Computed values

Calculations on Ti4S4SeTe3 [Pm, no. 6] with PBE yield a density of states within about 0.4 eV of the Fermi level of 0.547 states/eV per atom. With PBE+D3(BJ), we obtain for InVSe4 [Pmn21, no. 31] (remark: doubtful: the average over energy may be far from the value at the Fermi level itself, and can even change the other way) a density of states within about 0.4 eV of the Fermi level of 0.562 states/eV per atom. Calculations on Hf2ZrNbS8 [P-4m2, no. 115] with r2SCAN (remark: doubtful) yield a density of states within about 0.4 eV of the Fermi level of 0.302 states/eV per atom. Calculations on MgCo6Si4Ge2 [P3m1, no. 156] (under biaxial strain of +2% in the (0001) plane) with BLYP yield a density of states within about 0.4 eV of the Fermi level of 0.490 states/eV per atom. With WC, we obtain for TaWB4 [P-6m2] (on the lattice of ZrWB4) a density of states within about 0.4 eV of the Fermi level of 0.264 states/eV per atom. With PBEsol, we obtain for TiIr3O8 [C2/m] (at 10 GPa) a density of states within about 0.4 eV of the Fermi level of 0.394 states/eV per atom. With LDA, we obtain for Hf3ZrN2 [Amm2] a density of states within about 0.4 eV of the Fermi level of 0.455 states/eV per atom. With PBEsol, we obtain for Sb (elemental antimony) [P4/mmm, no. 123] a density of states within about 0.4 eV of the Fermi level of 0.514 states/eV per atom. Calculations on PtPd2 [Fmmm] with PBE (remark: doubtful) yield a density of states within about 0.4 eV of the Fermi level of 1.620 states/eV per atom. With rSCAN, we obtain for Hf3Al3C5 [P63/mmc, no. 194] (+2% (0001) biaxial strain, out-of-plane dimension fixed) a density of states within about 0.4 eV of the Fermi level of 0.080 states/eV per atom. With optB88-vdW, we obtain for SnZr2WS8 [P3m1] a density of states within about 0.4 eV of the Fermi level of 0.228 states/eV per atom. Calculations on TaNb3W4Mo4 [Cm, no. 8] with PBE (remark: doubtful: the k-mesh, or the interpolation on it, may be too coarse) yield a density of states within about 0.4 eV of the Fermi level of 0.568 states/eV per atom.